First-principles data

When Cr3SiP2 [Pnma] (no spin) is calculated with r2SCAN, the volume is 12.2 Å³/atom.
When monoclinic V₂SiO₆ [P2₁/c] is calculated with r2SCAN+U, the volume is 11.9 Å³/atom.